Calculated properties

| crystal | system | method | remark | ΔE$_{rxn}$ (species adsorbed separately) [eV] |
|---|---|---|---|---|
| CH$_3$OH* dissociating to CH$_2$OH* + H* on Ir(111) at 2.5 Me-amd/nm² | 1.61 nm² cell, Me-amd: N,N'-dimethylacetamidinate | rev-vdW-DF2 | not checked against measurements | -0.05 |